1. CaAu2AgAl2 (space group P-3m1), (11-20) surface, 11.1 Å film: r²SCAN mean distance to the nearest neighbour 2.688 Å, distance between the film's outermost nuclei 8.916 Å, shortest distance between two atoms 2.535 Å